Simulation summary

[optB88-vdW//rev-vdW-DF2] MoCp2Cl2 adsorbed on Mo(110) precovered with 14.3 Al per nm², 1.75 nm² cell (remark: the same calculation in rev-vdW-DF2 missed its lab check on clean surfaces): adsorption energy (negative if bound) = -1.63 eV
[optB88-vdW//rev-vdW-DF2] HCOOH on EtCp-precovered Ru(10-15) (1.8 EtCp/nm²), 1.69 nm² cell (remark: the same calculation in rev-vdW-DF2 missed its lab check on clean surfaces; an adsorbed state may be short-lived): adsorption energy (negative if bound) = -1.33 eV
[r2SCAN+rVV10] AlEt3 adsorbed on GaN(0001), with NH2 on three in four of the top Ga atoms and NH3 on the rest, coverage 0.95 per nm², intact (remark: not checked against measurements; the slab has an unscreened polarization field; counts from the monomer, though the vapour can be largely dimers): adsorption energy (negative if bound) = -1.21 eV
[optB88-vdW//rev-vdW-DF2] Al(C2H5)3 adsorbed on Al-terminated θ-CuAl2(001) precovered with 2.2 Me-amd per nm², 1.83 nm² cell, Me-amd: N,N'-dimethylacetamidinate (remark: the same calculation in rev-vdW-DF2 missed its lab check on clean surfaces; the surface itself rearranges; the layer has a lower arrangement that the search missed): adsorption energy (negative if bound) = -1.53 eV
[r2SCAN+rVV10//rev-vdW-DF2] Ru(EtCp)2 adsorbed on Al-terminated RuAl(100) precovered with 22.3 Ru per nm², 1.61 nm² cell (remark: the same calculation in rev-vdW-DF2 missed its lab check on clean surfaces; may include the slab's own magnetism; an adsorbate's ring lies on the surface, and has nearly left its metal; it may split as it lands; the search may have missed a lower arrangement of the layer): adsorption energy (negative if bound) = -5.29 eV
[optB88-vdW//rev-vdW-DF2] Cl adatom on the Si-terminated (011) facet of IrSi, with lattice parameters b < a < c and 4.4 PF₃ per nm² preadsorbed, 1.57 nm² cell (remark: the same calculation in rev-vdW-DF2 missed its lab check on clean surfaces): adsorption energy (negative if bound) = -3.35 eV, change in adsorption energy from the clean surface (positive if weaker) = 0.25 eV
[rev-vdW-DF2] Co(CO)₄ adsorbate on the CoSi(100) slab with mixed Co–Si termination and a pre-existing adlayer of 3.4 CO units per nm², 1.17 nm² cell (remark: this method missed its lab check on clean surfaces; it may split as it lands): adsorption energy (negative if bound) = -2.72 eV
[rev-vdW-DF2//r2SCAN+rVV10] Hf(NEtMe)4 adsorbed on fluorinated β-Ga2O3(010), with 2.9 terminal F and 8.7 bridging F per nm², coverage 0.49 per nm², intact (remark: not checked against measurements; the surface is metastable, as it has a lower form; a bond of the surface opens): adsorption energy (negative if bound) = -3.16 eV
[RPBE//rev-vdW-DF2] Si2H6 adsorbed on Rh(111) precovered with 11.9 F per nm², 1.01 nm² cell (remark: the same calculation in rev-vdW-DF2 missed its lab check on clean surfaces; an adsorbed state may be short-lived; it may split as it lands): adsorption energy (negative if bound) = 0.47 eV